DFT-r2SCAN run on tetragonal CuZr2, dilute-limit S incorporation (remark: it replaces Cu; with a chemical potential of -0.38 eV for the replaced atom) finished: solution energy E_sol (elemental solute reference) = -2.53 eV
r²SCAN with HSE06 band edges run on Be2Ge2As3P (C2), lithium atom occupying a beryllium lattice site (LiBe) finished: ε(0/−1) − Ev = 0.04 eV, Ec − ε(0/−1) = 1.29 eV
DFT-HSE06 run on octalithium plumbate (R-3), lithium antisite on the lead site (LiPb) finished: ε(−2/−3) − Ev = 1.93 eV, Ec − ε(−2/−3) = 2.16 eV
r²SCAN with HSE06 band edges run on MoN2 (P63/mmc), N vacancy finished: number of unpaired electrons in the +1 charge state = 0.00, number of unpaired electrons in the 0 charge state = 1, number of unpaired electrons in the -1 charge state = 0.00, number of unpaired electrons in the -2 charge state = 1
r²SCAN with HSE06 band edges run on ordered Mg0.25Zn0.75S (P-43m), lithium atom occupying a magnesium lattice site (LiMg), at the allowed chemical potentials that minimize its formation energy finished: midgap formation energy = -0.08 eV
DFT-HSE06 run on Zn2VO7P (0 1 0) surface (Cm), Zn termination above O, from the bulk band edges finished: conduction band minimum below the vacuum level = 4.34 eV
r²SCAN+rVV10 with HSE06 band edges run on AgLaCaTe3 (P21/m), magnesium atom occupying a lanthanum lattice site (MgLa), at the allowed chemical potentials that minimize its formation energy finished: E_form at the VBM (q = 0) = 1.55 eV, E_form at the VBM (q = -1) = 1.58 eV
r²SCAN with HSE06 band edges run on Zn2SrBaO2Se2 (P3m1), lanthanum atom occupying a barium lattice site (LaBa) finished: ε(+1/0) − Ev = 3.11 eV, Ec − ε(+1/0) = 0.03 eV
DFT-r2SCAN run on ZrSi2-type hafnium disilicide (0 0 1) surface, HfSi2 termination above HfSi2 finished: azimuthally averaged tensile surface stress = 2.0 N/m
DFT-HSE06 run on ZnCdGe2As4 (0 0 1) surface (I-4), half a plane of As termination above CdGe, from the bulk band edges finished: ionization potential = 5.26 eV
DFT-r2SCAN run on VLiCs2O4 (1 1 0) surface (Cmc21), Cs termination above O and O finished: perpendicular relaxation of the outermost cesium atoms away from the slab's central plane = 0.01 Å
DFT-HSE06 run on HfSiO4 (I41/amd), P on Si's site next to a vacancy of Si (remark: P_Si–v_Si can rearrange into a lower defect; v_Si can rearrange into a lower defect) finished: complex binding energy for P_Si[+1] + V_Si[−1] → (P_Si–V_Si)[0] (> 0 is attractive) = 0.35 eV
r²SCAN with HSE06 band edges run on beta-silicon nitride, boron atom occupying a silicon lattice site (BSi) finished: photoluminescence linewidth at 300 K for recombination of a conduction-band electron with the defect in charge state 0 = 0.66 eV
r²SCAN+rVV10 run on Y2MgSe4 (Fd-3m), neutral Y vacancy, Y-rich finished: formation energy before geometry optimization = 9.56 eV, total magnetic moment change ΔM = 1 μB
r²SCAN with HSE06 band edges run on Ge(TeO3)2 (P21/c), interstitial Te (remark: further charges may be stable) finished: ε(+4/+2) − Ev = 0.99 eV, Ec − ε(+4/+2) = 4.38 eV, ε(+2/+1) − Ev = 2.54 eV, Ec − ε(+2/+1) = 2.84 eV, ε(+1/0) − Ev = 2.65 eV, Ec − ε(+1/0) = 2.72 eV
DFT-r2SCAN run on RhMn0.5Al0.5 (Pm-3m), random solid solution finished: ΔEf = -0.83 eV per atom